hydroxylated bixbyite In2O3(111), with 3.4 bridging OH per nm², reaction O-H* + SnCl4 → O-SnCl3* + HCl (first ligand exchange), 1.78 nm² cell; rev-vdW-DF2//r²SCAN+rVV10 (remark: not checked against measurements); pre-reaction adsorption energy, negative when bound -1.54 eV; overall reaction energy, from separated reactants to separated products -0.20 eV; reaction energy at the most stable site found, from separated reactants to separated products -0.46 eV; energy of reaction from isolated reactants to adsorbed products, before any product desorbs -0.61 eV; E_des (product) 0.41 eV
fluorinated α-Al₂O₃(0001) with 10.2 F/nm², ligand transfer F* + Al(CH3)3 → CH3* + AlF(CH3)2, which hands CH3 to a top Al atom (originally bonded to 2 O and 2 F; already with 2 CH3 in place of as many F), lateral cell area of 1.37 nm²; RPBE//r²SCAN+rVV10 (remark: not checked against measurements; the starting surface has a lower form); binding energy of the reactant on the surface before reaction (negative if bound) 0.01 eV; energy of reaction from the isolated reactants to the adsorbed products, without desorption 2.00 eV
bare anatase TiO₂(101), reaction Si2Cl6 → SiCl3* + SiCl3* (dissociative adsorption; SiCl3 = trichlorosilyl), periodic cell with a 1.16 nm² cross section; HSE06-D3(BJ)//r²SCAN+rVV10 (remark: not checked against measurements); reactant Ead (negative for exothermic adsorption) -1.11 eV; ΔE from reactants at infinite separation to product -1.34 eV; reaction energy from the separated reactants to the product, at the best site found -1.37 eV
SiO₂(101) (α-cristobalite, 4.9 single silanols/nm²), reaction O-SiHCl2* + NH3 → O-SiCl2(NH2)* + H2 (co-reactant's ligand exchange; following O-H* + SiHCl3 → O-SiHCl2* + HCl; the grafted Si is bonded to one O of the surface), periodic cell with a 1.63 nm² cross section; RPBE//r²SCAN+rVV10 (remark: not checked against measurements); reactant Ead (negative for exothermic adsorption) -0.10 eV; energy of the separated products relative to the separated reactants -0.48 eV; reaction energy from separated reactants to separated products at the most favorable site found -0.57 eV; E(adsorbed products before desorption) − E(separated reactants) -0.36 eV; energy cost of releasing the product molecule from the surface into the gas phase -0.12 eV
β-Si3N4(0001) with 6.0 NH2 and 6.0 NH per nm², reaction N-Ta(NH2)2(NMe2)2* + NH3 → N-Ta(NH2)3(NMe2)* + HNMe2 (co-reactant's ligand exchange; following N-H* + Ta(NMe2)5 → N-Ta(NMe2)4* + HNMe2 and then N-Ta(NMe2)4* + NH3 → N-Ta(NH2)(NMe2)3* + HNMe2 and then N-Ta(NH2)(NMe2)3* + NH3 → N-Ta(NH2)2(NMe2)2* + HNMe2; the grafted Ta is bonded to one NH of the surface), 1.50 nm² cell; RPBE//r²SCAN+rVV10 (remark: not checked against measurements); reactant Ead (negative for exothermic adsorption) -0.06 eV; energy of the separated products relative to the separated reactants -0.31 eV; E(adsorbed products before desorption) − E(separated reactants) 0.94 eV
chlorine-terminated Ge(110) surface, reaction GeCl2(g) + Cl* → GeCl3* (insertion in a surface bond) at a surface Ge atom, 1.36 nm² slab cell; ωB97M-V//r²SCAN+rVV10 (remark: not checked against measurements; includes the strain of a crowded layer); pre-reaction adsorption energy, negative when bound -0.46 eV; overall reaction energy, from the separated reactants to the product 0.65 eV
hydroxylated monoclinic HfO₂(1̄11), with 2.3 terminal OH and 2.3 bridging OH per nm², reaction O-H* + AlBr3 → O-AlBr2* + HBr (first ligand exchange), periodic cell with a 1.31 nm² cross section; RPBE//r²SCAN+rVV10 (remark: not checked against measurements; other bonds change too; that state lies past the path's highest saddle); reactant Ead (negative for exothermic adsorption) -1.45 eV
a-InGaZnO₄ with 6.9 OH/nm², reaction O-MoF5* + H2O → O-MoF4(OH)* + HF (co-reactant's ligand exchange; following O-H* + MoF6 → O-MoF5* + HF; the grafted Mo is bonded to one O and one OH of the surface), 1.16 nm² slab cell; r²SCAN+rVV10 (remark: not checked against measurements; one patch of a glass that a learned potential made); pre-reaction adsorption energy, negative when bound -1.03 eV; overall reaction energy, from separated reactants to separated products 0.21 eV; reaction energy at the most stable site found, from separated reactants to separated products -0.02 eV; energy of reaction from isolated reactants to adsorbed products, before any product desorbs -0.64 eV; E_des (product) 0.85 eV
clean β2(2×4) reconstruction of GaAs(001), reaction Si2H6(g) → SiH3* + SiH3* (dissociative adsorption; SiH3 goes to the Ga atom and SiH3 to the As atom) at a threefold atom at the trench's edge and the dimer atom that it bears (bare Ga and bare As), 2.55 nm² slab cell; rev-vdW-DF2//r²SCAN+rVV10 (remark: not checked against measurements); pre-reaction adsorption energy, negative when bound -0.50 eV; overall reaction energy, from the separated reactants to the product -0.93 eV
Si(100)-(2×1), with one H on each dimer atom, reaction Si-H* + PCl3 → Si-PCl2* + HCl (ligand exchange on a hydrogen-ended surface), 1.18 nm² cell; r²SCAN+rVV10 (remark: not checked against measurements); reactant Ead (negative for exothermic adsorption) -0.33 eV; energy of the separated products relative to the separated reactants -0.14 eV; E(adsorbed products before desorption) − E(separated reactants) -0.30 eV; energy cost of releasing the product molecule from the surface into the gas phase 0.16 eV
bare cubic TaN(100), distorted, etch step CH3F(g) → CH3 (on 1 Ta) + F (on 1 Ta) (CH3F breaking its C-F bond), 1.54 nm² cell; r²SCAN+rVV10 (remark: not checked against measurements; its electronic state is in doubt; the ideal slab's distortion is peculiar to this cell); binding energy of the reactant on the surface before reaction (negative if bound) -0.55 eV; reaction energy ΔEr from the isolated reactants to the product -3.56 eV
amorphous Si₂N₂O with 1.7 × 10¹⁴ NH₂/cm², 3.4 × 10¹⁴ OH/cm² and 3.4 × 10¹⁴ NH/cm², etch step (*NH)2(*O)SiF + HF(g) → (*NH)2SiF2 + *OH (HF breaking the Si-O back bond), 1.18 nm² cell, at the silicon atom that initially has bonds of 1.59 Å to fluorine, 1.64 Å to oxygen and 1.69 and 1.71 Å to nitrogen and loses the 1.64 Å bond; HSE06-D3(BJ)//r²SCAN+rVV10 (remark: not checked against measurements; one patch of a glass that a learned potential made; one site of one small amorphous model; the surface is metastable, as it has a lower form); initial-state adsorption energy Ead (negative for binding) -0.91 eV